Simulation summary

When CaYCuAs2 (space group P63mc) is calculated with r2SCAN, the elastic constant (C11) is 155 GPa, the elastic constant (C12) is 47.9 GPa, the elastic constant (C13) is 39.1 GPa, the elastic constant (C33) is 104 GPa and the elastic constant (C44) is 47.1 GPa.
We ran r2SCAN+U on CuNi2Mn3P6O24 (space group P1, triclinic) and found that its energy above hull is 57 meV/atom and its density is 3.71 g/cm³.
We ran r2SCAN on Sc3Hf2Zr3 (space group Immm) and found that its interband ε2 (0.5 eV) is 79, its interband ε2 (0.75 eV) is 54, its interband ε2 (1 eV) is 43, its interband ε2 (1.25 eV) is 34, its interband ε2 (1.5 eV) is 26 and its interband ε2 (2 eV) is 14.
When GaIrNiTi (space group I-4m2, tetragonal) is calculated with r2SCAN, the field gradient Vzz (Ti) is -0.97 ×10²¹ V/m², the field gradient's asymmetry (Ti) is 0.00, the quadrupole coupling size (Ti) is 5.82 MHz, the highest NQR line (Ti) is 1.25 MHz, the field gradient Vzz (Ni) is -4.57 ×10²¹ V/m² and the field gradient's asymmetry (Ni) is 0.00.